Simulation summary

Ir2MnTe6 [C2/m], (010) surface, 4.0 Å film by HSEsol -> computed band gap 0.0 eV
Ti3FeRh2 (110) [#123], thickness t = 4.1 Å by rMS-RPBEl (remark: doubtful) -> density of states within about 0.2 eV of the Fermi level 0.770 states/eV per atom
ScCu4Al [#216], tin replacing aluminum (SnAl), site fraction 1/4 by r2SCAN -> lattice constant a 6.926 Å, mean distance from the doped site to its 16 nearest neighbours 2.943 Å, change in volume per atom 1.445 %
Sr2CaGa2Ge2 [Immm], (010) surface, 11.6 Å film by r2SCAN -> mean distance to the nearest neighbour 2.790 Å, distance between the film's outermost nuclei 9.816 Å, shortest distance between two atoms 2.370 Å